Formula	Space group	Case	Method	Remark	Result
ZnRhF5	C2/c	Al substitutional on Zn (Al_Zn)	r2SCAN with HSE06 band edges	further charges may be stable	ZPL position for hole capture by a center of charge 0 1.98 eV; reorganisation energy λ for hole capture by a centre of charge 0 0.86 eV; mean phonon energy ħω for hole capture at q = 0 42 meV; lower-bound Huang-Rhys factor for capture of a hole by the defect with charge 0 20.3; classical barrier ΔEb for non-radiative hole capture in the 0 charge state 0.37 eV; luminescence peak if a centre of charge 0 captures a hole radiatively 1.12 eV
rock-salt BaO	Fm-3m	Ba vacancy (V_Ba), growth conditions most conducive to defect formation	r2SCAN with HSE06 band edges	-	E_f(q = 0, EF = E_VBM) 2.86 eV; E_f(q = -1, EF = E_VBM) 3.14 eV; E_f(q = -2, EF = E_VBM) 3.90 eV